Fe6CoGe (space group P4/mmm) was studied in r2SCAN, where its redness minus yellowness (a* − b*) equals -2.7.